Simulation summary

Within DD-RSH-CAM, a hydrogen interstitial in Sm2O2(CN2) (No. 164) (remark: 4f levels left out) is found to have a charge-state transition level (+1/-1) referenced to the VBM of 3.64 eV and a charge-state transition level (+1/-1) under the CBM of 2.46 eV. A substitutional strontium impurity at the silver site in Ba4AgAuO6 (No. 63) was studied in r2SCAN with HSE06 band edges, where its number of unpaired electrons per defect of charge +1 equals 0.00, its number of unpaired electrons per defect of charge 0 equals 1 and its number of unpaired electrons per defect of charge -1 equals 0.00. Gallium on the scandium site in ScGa3N4 (No. 8) was studied in DD-RSH-CAM, where its ZPL energy for electron capture by the +1 charge state equals 3.45 eV, its reorganization energy for electron capture by the q = +1 defect equals 0.74 eV, its mean energy of the phonons coupled to electron capture by a center of charge +1 equals 63 meV, its lower bound on the Huang–Rhys factor S for electron capture in charge state +1 equals 11.7, its classical NMP barrier (e⁻ capture, initial charge state +1) equals 2.50 eV and its luminescence peak if a centre of charge +1 captures an electron radiatively equals 2.71 eV. Within r2SCAN, a (-111)-oriented Cu4NiSi2S7 surface (No. 1) (top layer S, then Ni, from the bulk band edges) is found to have an electron affinity (EA) of 5.58 eV. Within r2SCAN on a learned potential's paths, migration of the nitrogen vacancy in anti-rutile Ti2N (path: the easiest) is found to have a migration energy of 3.19 eV. LaB3O6 (C2/c) was studied in r2SCAN, where its B–O nearest-neighbor distance equals 1.33 Å and its La–O nearest-neighbor distance equals 2.42 Å. a (110)-oriented Cu2ZnGeTe4 surface (No. 121) (top layer Cu2Te2, then ZnGeTe2) was studied in r2SCAN+rVV10, where its work function Φ equals 5.26 eV. a (110)-oriented BiIn2Te4 surface (No. 126) (top layer a half layer of Bi, then Te, from the bulk band edges) was studied in HSE06, where its IP equals 5.20 eV. Interstitial H in delafossite AgRhO2 (R-3m) (in the growth that favours it most) was studied in r2SCAN with HSE06 band edges (remark: further charges may be stable), where its formation energy with the Fermi level at midgap equals 2.19 eV. Within r2SCAN, the complex formed by a substitutional yttrium impurity at the aluminum site and a substitutional yttrium impurity at the aluminum site in α-Al2O3 (No. 167) is found to have a lowest calculated energy vs. the NN pair (charge 0, separation 3.85 Å) of 0.51 eV. Within r2SCAN+rVV10 with HSE06 band edges, a vacant molybdenum site in molybdenite (MoS2) (No. 194) (growth conditions giving the lowest defect formation energy) is found to have a charge-state +2 formation energy (E_F at the VB maximum) of 5.13 eV, a charge-state +1 formation energy (E_F at the VB maximum) of 4.93 eV, a charge-state 0 formation energy (E_F at the VB maximum) of 4.64 eV, a charge-state -2 formation energy (E_F at the VB maximum) of 5.71 eV, a charge-state -3 formation energy (E_F at the VB maximum) of 7.17 eV and a charge-state -4 formation energy (E_F at the VB maximum) of 9.04 eV. Within r2SCAN with HSE06 band edges, a substitutional gadolinium impurity at the copper site in Cu2HfTe3 (No. 12) (Wyckoff 4i, x = 0.29, y = 0, z = 0.58, growth conditions giving the defect its lowest formation energy) is found to have a formation energy with the Fermi level at midgap of 1.88 eV.